DFT results

[r2SCAN meta-GGA] Mg3AgAl3Ge2 in P-62m: DOS at the Fermi level = 0.29 per eV per atom
[r2SCAN meta-GGA] Hf3Co8Pd in R3m: DOS at the Fermi level = 0.83 per eV per atom
[r2SCAN meta-GGA] GdY2Pd3In3 in Amm2: DOS at the Fermi level = 0.67 per eV per atom
[r2SCAN meta-GGA] SrCoIrB2 in I-4m2: DOS at the Fermi level = 0.17 per eV per atom
[r2SCAN meta-GGA] LaMgAuSi2 in I-4m2: DOS at the Fermi level = 0.28 per eV per atom
[r2SCAN meta-GGA] AcAg2F6 in C2/m: DOS at the Fermi level = 0.32 per eV per atom
[r2SCAN meta-GGA] MoIrGa in I4mm: DOS at the Fermi level = 0.66 per eV per atom
[r2SCAN meta-GGA] Zr12TiAl3 in P4/mmm: DOS at the Fermi level = 0.91 per eV per atom